Calculated properties

| crystal | symmetry | case | theory | result | measured |
|---|---|---|---|---|---|
| RaF2 | Fm-3m | - | Boltzmann equation in r2SCAN | average lattice thermal conductivity at room temperature (r2SCAN) 8.63 W/m·K | - |
| Sm3Ga5SnO14 | P3 | temperature: 300 | Boltzmann equation in r2SCAN | average lattice thermal conductivity at room temperature (r2SCAN) 1.59 W/m·K; lowest directional κL at room temperature (r2SCAN, phonon BTE) 1.37 W/m·K; κL,max/κL,min at room temperature (r2SCAN, BTE) 1.48; mean phonon Γ/ω (r2SCAN, 300 K) 3.2 %; coherence fraction κC/(κP + κC) at room temperature from r2SCAN BTE calculations 34 % | - |
| Ba2ZnTeO6 | Fm-3m | temperature: 300 | Boltzmann equation in r2SCAN | average lattice thermal conductivity at room temperature (r2SCAN) 4.41 W/m·K; lowest directional κL at room temperature (r2SCAN, phonon BTE) 4.41 W/m·K; κL,max/κL,min at room temperature (r2SCAN, BTE) 1.00; coherence fraction κC/(κP + κC) at room temperature from r2SCAN BTE calculations 6 % | - |
| BePdS2 | P-4m2 | temperature: 300 | Boltzmann equation in r2SCAN | average lattice thermal conductivity at room temperature (r2SCAN) 36.1 W/m·K | - |
| scheelite-type LiBiF4 | - | temperature: 300 | Boltzmann equation in r2SCAN | average lattice thermal conductivity at room temperature (r2SCAN) 2.1 W/m·K; lowest directional κL at room temperature (r2SCAN, phonon BTE) 1.98 W/m·K; κL,max/κL,min at room temperature (r2SCAN, BTE) 1.17; mean relative phonon linewidth at room temperature (BTE, r2SCAN) 6.5 %; coherence fraction κC/(κP + κC) at room temperature from r2SCAN BTE calculations 27 % | - |
| IrSbS | P21/c | temperature: 300 | Boltzmann equation in r2SCAN | average lattice thermal conductivity at room temperature (r2SCAN) 24.8 W/m·K; lowest directional κL at room temperature (r2SCAN, phonon BTE) 22.60 W/m·K; κL,max/κL,min at room temperature (r2SCAN, BTE) 1.21; mean relative phonon linewidth at room temperature (BTE, r2SCAN) 0.2 %; coherence fraction κC/(κP + κC) at room temperature from r2SCAN BTE calculations 0.0 % | - |
| LuSF | Pnma | temperature: 300 | Boltzmann equation in r2SCAN | average lattice thermal conductivity at room temperature (r2SCAN) 4.12 W/m·K | - |
| Cs2LiPS4 | Imm2 | temperature: 300 | Boltzmann equation in r2SCAN | average lattice thermal conductivity at room temperature (r2SCAN) 0.64 W/m·K; lowest directional κL at room temperature (r2SCAN, phonon BTE) 0.42 W/m·K; κL,max/κL,min at room temperature (r2SCAN, BTE) 2.03; mean relative phonon linewidth at room temperature (BTE, r2SCAN) 6.7 %; coherence fraction κC/(κP + κC) at room temperature from r2SCAN BTE calculations 16 % | - |
| α-quartz SiO2 | P3221 | temperature: 300 | Boltzmann equation in r2SCAN | average lattice thermal conductivity at room temperature (r2SCAN) 6.18 W/m·K | thermal conductivity 7.69 W/(m K) (quartz, average over directions) |
| RbAgF6 | R-3 | temperature: 300 | Boltzmann equation in r2SCAN | average lattice thermal conductivity at room temperature (r2SCAN) 0.79 W/m·K; lowest directional κL at room temperature (r2SCAN, phonon BTE) 0.68 W/m·K; κL,max/κL,min at room temperature (r2SCAN, BTE) 1.49; mean relative phonon linewidth at room temperature (BTE, r2SCAN) 6.9 %; coherence fraction κC/(κP + κC) at room temperature from r2SCAN BTE calculations 23 % | - |
| Rb3TmU3O12 | R-3m | temperature: 300 | Boltzmann equation in r2SCAN | average lattice thermal conductivity at room temperature (r2SCAN) 3.89 W/m·K; lowest directional κL at room temperature (r2SCAN, phonon BTE) 3.70 W/m·K; κL,max/κL,min at room temperature (r2SCAN, BTE) 1.15; mean phonon Γ/ω (r2SCAN, 300 K) 2.3 %; coherence fraction κC/(κP + κC) at room temperature from r2SCAN BTE calculations 14 % | - |
| zinc-blende GaN | F-43m | temperature: 300 | Boltzmann equation in r2SCAN | average lattice thermal conductivity at room temperature (r2SCAN) 224 W/m·K; lowest directional κL at room temperature (r2SCAN, phonon BTE) 223.96 W/m·K; κL,max/κL,min at room temperature (r2SCAN, BTE) 1.00; mean relative phonon linewidth at room temperature (BTE, r2SCAN) 0.2 %; coherence fraction κC/(κP + κC) at room temperature from r2SCAN BTE calculations 1 % | GaN (wurtzite, P63mc): thermal conductivity 2.2 W/(cm K) (300 K) |
| Tl3TmU3O12 | R-3m | temperature: 300 | Boltzmann equation in r2SCAN | average lattice thermal conductivity at room temperature (r2SCAN) 3.14 W/m·K; lowest directional κL at room temperature (r2SCAN, phonon BTE) 3.07 W/m·K; κL,max/κL,min at room temperature (r2SCAN, BTE) 1.07; mean phonon Γ/ω (r2SCAN, 300 K) 2.6 %; coherence fraction κC/(κP + κC) at room temperature from r2SCAN BTE calculations 17 % | - |